Computed values

At the r2SCAN+rVV10 level, Bi3Sc3Si4 in P2_1/c shows a net moment of 0.0 μB/atom.
According to r2SCAN meta-GGA, a (112)-oriented CeHSe surface in I4_1md (remark: may be polar) has a surface energy of 1.1 J/m2.